compound  space group  system  theory  remark  result
cubic silver  Fm-3m  in tension along [211], other stresses relaxed  r2SCAN  not checked against measurements; approximate; only a few wavevectors were tested  true stress at the first instability (an elastic one) 4.94 GPa; engineering tensile strain at the first instability 7.6 %
NbAl3  I4/mmm  D022 structure, in tension along [100], other stresses relaxed  r2SCAN  not checked against measurements; approximate; only a few wavevectors were tested  true stress at the first instability (by a soft phonon) 24.4 GPa; engineering tensile strain at the first instability 14.5 %